DFT results

## Pb5S3Te2 [R-3m], (11-20) surface, 8.6 Å film
DFT (LDA) results
ionisation energy: 4.76 eV

## wurtzite magnesium telluride(10$\bar{1}$0) [P6$_3$mc], film thickness 4.0 Å
DFT-r2SCAN results
remark: doubtful: it includes the strain energy of another functional's geometry
surface energy per unit area: 0.30 J/m^2

## L21 AlRu$_2$Ti, Ag substituting for Ru, substitution level 1/16
DFT-PBEsol results
unit-cell parameter a: 6.040 Å
average distance from the dopant site to its 8 nearest neighbors: 2.688 Å
ΔV$_{atom}$/V$_{atom}$: 0.757 %

## Sn2SSe [Pmn21], (100) surface, 8.2 Å film
DFT-PBE results
surface energy per unit area: 0.31 J/m^2

## HfSiTe (hafnium silicon telluride) [P4/nmm], neutral Hf monovacancy, simulation box of 24 atoms
DFT (LDA) results
density of states within about 0.4 eV of the Fermi energy: 0.392 states/eV per atom

## Mo$_2$Nb$_2$W [R$\bar{3}$m]
DFT-PBEsol results
E$_{form}$: -0.09 eV atom⁻¹

## ZrGe (zirconium monogermanide), film, in (10$\bar{1}$0) orientation,, approximately 10 Å thick
DFT-PBEsol results
work function φ: 4.20 eV

## GeO$_8$Sn$_3$ [Cmmm], Sb substituting for Sn (site 2 of 2), substitution level 1/6
MACE-MPA-0 (machine-learned potential) results
ΔE$_{sub}$: 1.04 eV

## glaserite K$_3$NaO$_8$S$_2$
DFT-PBEsol results
unit-cell parameter a: 5.668 Å
lattice parameter c: 7.293 Å
crystal density: 2.720 g cm⁻³
average distance from each atom to its closest neighbor: 1.806 Å
mean nearest-neighbour (NN) distance of sulfur for a coordination number of 4: 1.489 Å
lab value: a = 5.68, c = 7.33 Å (aphthitalite), density = 2.702 g/cm³ (aphthitalite, X-ray)

## Al$_3$As$_5$Ga$_2$ [P1], neutral Al monovacancy (site 3 of 3), simulation box of 30 atoms
DFT-PBEsol results
calculated max. energy gap near E$_F$: 0.484 eV
calculated HOMO-LUMO gap: 0.000 eV

## GeSi$_2$Sn [R3m]
DFT-r2SCAN results
calculated energy gap: 0.19 eV

## alpha-tin monoxide, Ga substituting for Sn, substitution level 1/16
PBE+D3(BJ) results
ΔE$_{sub}$: 0.59 eV

## In$_2$SSi(11$\bar{2}$0) [R3m], film thickness 4.3 Å
r2SCAN+rVV10 results
remark: doubtful: it includes the strain energy of another functional's geometry
surface energy per unit area: 0.49 J/m^2

## Hg$_2$SeTe$_4$Zn$_3$ [Imm2]
PBE+D3 results
remark: doubtful: it includes the strain energy of another functional's geometry
E$_{form}$: -0.21 eV atom⁻¹

## AlInN$_2$(110) [I$\bar{4}$2d], film thickness 8.4 Å
DFT-PBEsol results
ionisation energy: 5.30 eV

## Ga$_2$In$_2$Se$_3$Te [P3m1], neutral antisite In on the Te sublattice, simulation box of 32 atoms
optB86b-vdW results
remark: doubtful
net spin magnetisation per cell: 0.996 μB

## AsGeSe, two-dimensional crystal
DFT-PBEsol results
E$_{vac}$ − E$_{CBM}$: 3.79 eV

## B$_2$Fe$_3$Ni(110) [Fmm2], film thickness 3.6 Å
DFT (LDA) results
net magnetic moment μ: 1.08 μB/atom

## Ni$_7$Pt [Fm$\bar{3}$m], Au substituting for Ni (next to 12 Ni), 3.57% Au substitution
DFT-PBE results
unit-cell parameter a: 7.225 Å
average distance from the dopant site to its 12 nearest neighbors: 2.628 Å
ΔV$_{atom}$/V$_{atom}$: 1.632 %

## Ba$_2$NbO$_6$Ru [P4/mmm]
MACE-MPA-0 (machine-learned potential) results
V/N: 14.0 A^3/atom

## ScSi$_2$V(100) [Pmn2$_1$], film thickness 3.6 Å
DFT-PBE results
surface energy per unit area: 1.68 J/m^2

## AlN$_3$ScY(11$\bar{2}$0) [P3m1], film thickness 8.0 Å
DFT-PBEsol results
surface energy per unit area: 2.29 J/m^2

## S$_4$SnV [P2/m], two-dimensional crystal, 1 monolayer
PBE+D3(BJ) results
cleavage energy E$_{cl}$: 0.45 J/m^2

## NaAuF4 [I4/mcm], Sn substituting for Au, 1 in 4
DFT (LDA) results
net spin magnetisation per cell: 1 μB
highest spin moment of any atom: 0.572 μB

## TaN (tantalum nitride), film, in (11$\bar{2}$0) orientation,, ~7 Å thick, outermost Ta replaced by W
DFT-r2SCAN results
calculated energy gap: 0.00 eV

## FH$_3$Na$_4$(110) [P4/mmm], film thickness 11.8 Å
HSE06@PBE results
calculated energy gap: 4.30 eV

## Cd5ZnP2BiAs [Amm2]
DFT-PBE results
density of states within about 0.4 eV of the Fermi energy: 0.114 states/eV per atom

## alpha-quartz germania(0001) [P3$_2$21], film thickness 7.5 Å
DFT-PBE results
ionisation energy: 8.13 eV

## NiPtSi$_2$Ti$_2$ [Pmn2$_1$], neutral antisite Ni on the Si sublattice (next to 1 Ni, 3 Pt and 5 Ti), simulation box of 24 atoms
DFT-PBEsol results
density of states within about 0.4 eV of the Fermi energy: 0.653 states/eV per atom

## N$_2$NbTa [P$\bar{6}$]
MACE-MPA-0 (machine-learned potential) results
bulk elastic modulus: 339 GPa

## willemite-II silicon nitride, In substituting for Si, substitution level 1/12
SevenNet-0 (machine-learned potential) results
ΔE$_{sub}$: 4.40 eV

## theta-CuGa$_2$(001) [P4/mmm], film thickness 5.8 Å
rSCAN results
remark: doubtful: it includes the strain energy of another functional's geometry
surface energy per unit area: 1.02 J/m^2